Calculations on a H_i center in zincblende BN (charge state q = 0, spin S = 1/2) with HSE06 (remark: from a small supercell, whose images affect the defect strongly) yield a minimum hydrogen–nitrogen separation r_min of 1.05 Å, a bond-stretching force constant k between H and its nearest N neighbor of 18.4 eV/Å², a minimum hydrogen–boron separation r_min of 1.30 Å, a bond-stretching force constant k between H and its nearest B neighbor of -2.7 eV/Å², an interatomic distance r between H and its 2nd–4th closest B atoms of 2.00 Å and a bond-stretching force constant between hydrogen and each of its 2nd to 4th closest boron atoms of 3.9 eV/Å².